Calculated properties

- Ti<sub>5</sub>Sn<sub>3</sub>O (P6<sub>3</sub>/mcm), (0001)-oriented surface: r2SCAN meta-GGA work function 3.41 eV
- Mg<sub>2</sub>Ga (P-62c), (11-22)-oriented surface: r2SCAN meta-GGA specific surface energy 0.74 J/m^2